Simulation summary

When intact Hf–O bond near the amorphous HfO2/amorphous InGaZn4O7 interface (0.9 Å into the amorphous HfO2 from interface 1, total charge 0, reaction: Hf-O + H2 → Hf-H + H-O) is calculated with r²SCAN+rVV10 + transition-state theory with a kT/h prefactor (remark: one path at one site in one model; the reactants have a lower arrangement; not checked against measurements), the lg(kf/s⁻¹), ZPE-corrected, at 125 °C is 10.7 and the lg(kf/s⁻¹), ZPE-corrected, at 400 °C is 11.9. We ran RPBE//rev-vdW-DF2 on CHCCHCCF2* → CCCHCCF2* + H* on the Al-terminated θ-CuAl2(001) surface (remark: not checked against measurements) and found that its energy of reaction with all species adsorbed separately is 0.89 eV. When the gas-phase dissociation RhI → Rh + I is calculated with r²SCAN-D4//ωB97X-D3(BJ) (remark: not checked against measurements; includes a large, rough spin-orbit shift; a ground state's spin is unsure; an atom's spin-orbit lowering may be too small), the ΔE_diss(0 K) is 2.68 eV. When the band of the antisymmetric B-H stretch of BH2 bonded to Si (one mode per cell) at the reacting site after the step BH3(g) → BH2* + H* (at two bonded surface atoms (bare Si and bare Si)) on otherwise H-covered Si(110) (1.3 nm² cell) is calculated with rev-vdW-DF2 (remark: the product may have lower forms), the harmonic vibrational frequency is 2603 cm^-1.